DFT results

HSEsol run on SrPd2Sb2 (100) surface (P4/nmm), 11.6 Å slab finished: electron work function = 4.14 eV
DFT-PBEsol run on Pt4ZnAl3 (I4/mmm), (100) surface, 8.0 Å film finished: electron work function = 4.81 eV
HSE12s run on RuCu2Al3 (101) surface (P4/mmm), 14.2 Å slab finished: electron work function = 4.45 eV
DFT (LDA) run on HfZrS2Te2, Bi-for-Te substitution (next to 2 Hf and 1 Zr) in a sheet, 25% Bi doping finished: electron work function = 5.40 eV
DFT-PBEsol run on Nb4Ru5Ir (P-1), (100) surface, 8.9 Å film finished: electron work function = 4.28 eV
DFT-HSE06 run on HgAs2 (10-11) surface (P-3m1), 5.6 Å slab (remark: doubtful) finished: electron work function = 4.53 eV
DFT-r2SCAN run on CaYS2, (110) film, about 11 Å thick ({100} on the underlying cubic axes), with Cd for the outermost Ca (remark: doubtful) finished: electron work function = 2.79 eV
r2SCAN+rVV10 run on Y2Cr2CSi2 (100) surface (C2/m), 12.8 Å slab (remark: doubtful) finished: electron work function = 3.78 eV
SG4 run on La3ZnN, (11-20) thin film, thickness: approx. 11 Å, indexing: ordered cell, substitution: Lu for outermost La finished: electron work function = 2.51 eV
DFT-HSE06 run on Hf4Ru5Sn (101) surface (P4/mmm), 9.5 Å slab finished: electron work function = 3.51 eV
v2-sregTM run on TiTa2WN4 (P3m1), (11-20) surface, 7.2 Å film finished: electron work function = 4.49 eV
optB86b-vdW run on Cu2VS4 (P-42m), sheet, 2 layers finished: electron work function = 6.07 eV
DFT-HSE06 run on Ag2Cu7 (11-20) surface (P-31m), 4.6 Å slab (remark: doubtful) finished: electron work function = 4.32 eV
r2SCAN+SOC run on Zr2InN (001) surface (Cmcm), 6.9 Å slab finished: electron work function = 3.48 eV
DFT-HSE06 run on PdAg2 (100) surface (Pnma), 11.5 Å slab finished: electron work function = 4.39 eV
r2SCAN+SOC run on AgPSe (Pnma), (100) surface, 12.3 Å film finished: electron work function = 4.57 eV
DFT-r2SCAN run on dichromium carbide (11-20) surface (R-3m), 6.9 Å slab (remark: doubtful) finished: electron work function = 4.21 eV
DFT-HSE06 run on CaAuZn2, (010) thin film, ~10 Å thick, indexed on the ordered crystal's axes finished: electron work function = 2.84 eV
DFT-PBEsol run on Ti6CSb2 (101) surface (Fm-3m), 9.6 Å slab finished: electron work function = 4.05 eV
HSEsol run on YGe (100) surface (Pnma), 3.9 Å slab finished: electron work function = 2.71 eV
SOGGA run on Y4SiAs2Se (I-4m2), (100) surface, 11.5 Å film finished: electron work function = 3.89 eV
HISS run on Nb2W2Mo (Fmm2), (010) surface, 4.5 Å film finished: electron work function = 4.61 eV
DFT-HSE06 run on Y3CBi (10-10) surface (P6_3/mmc), 17.5 Å slab finished: electron work function = 3.44 eV
DFT-r2SCAN run on YRhGa (010) surface (Pnma), 4.3 Å slab finished: electron work function = 3.55 eV
WC run on Cu6Al (R-3m), (10-11) surface, 11.2 Å film finished: electron work function = 4.33 eV
LDA+SOC run on Pt5Al (101) surface (P4/mmm), 10.8 Å slab finished: electron work function = 5.56 eV
DFT-PBEsol run on Ti2ZnAl3 (100) surface (Cmmm), 7.7 Å slab finished: electron work function = 4.20 eV
DFT-r2SCAN run on RuAl6Si2 (10-10) surface (P-62m), 17.5 Å slab finished: electron work function = 3.88 eV
HISS run on Ti4CoAl3 (010) surface (Cm), 7.5 Å slab finished: electron work function = 3.61 eV
DFT-PBEsol run on WNi3 (I4/mmm), (100) surface, 5.3 Å film finished: electron work function = 4.91 eV
r2SCAN+SOC run on BaSr4Ca8 (110) surface (C2/m), 15.5 Å slab finished: electron work function = 2.67 eV
BEEF-vdW run on dititanium nitride (10-11) surface (P-31m), 12.9 Å slab finished: electron work function = 3.21 eV